DFT results

r2SCAN with spin–orbit coupling gives conduction-band electrons in tetragonal holmium arsenate (space group I4_1/amd) a Seebeck coefficient at 900 K and a carrier concentration of 1e+18 cm⁻³ of -538 μV K⁻¹, a Seebeck coefficient at 900 K and a carrier concentration of 1e+19 cm⁻³ of -341 μV K⁻¹ and a Seebeck coefficient at 900 K and a carrier concentration of 1e+20 cm⁻³ of -160 μV K⁻¹.

r2SCAN with spin–orbit coupling gives conduction-band electrons in monoclinic rubidium dichromate (space group C2/c) (remark: The electrons are so heavy that they may hop rather than move in bands, which the calculation assumes) a Seebeck coefficient at 900 K and a carrier concentration of 1e+18 cm⁻³ of -859 μV K⁻¹, a Seebeck coefficient at 900 K and a carrier concentration of 1e+19 cm⁻³ of -660 μV K⁻¹, a Seebeck coefficient at 900 K and a carrier concentration of 1e+20 cm⁻³ of -462 μV K⁻¹ and a Seebeck coefficient at 900 K and a carrier concentration of 1e+21 cm⁻³ of -262 μV K⁻¹.